Task: estimate the HSE result for an interstitial Na atom in rhombohedral dibismuth triselenide.
Answer: distance between Na and its nearest neighbor Se in the +1 charge state 2.85 Å